Cs2AuPO4 [C2/m, monoclinic], gap: HSE06, wavelength: 589, thickness: 500; r²SCAN with independent particles and HSE06's gap, at long wavelengths; n(0) (IPA) 1.77; independent-particle birefringence Δn in the long-wavelength limit 0.208
AgPbBi3Te3 (2 1 0) surface [Pm-3m, cubic]; r²SCAN+rVV10 (remark: perhaps lowered by a distortion); surface formation energy 0.45 J/m2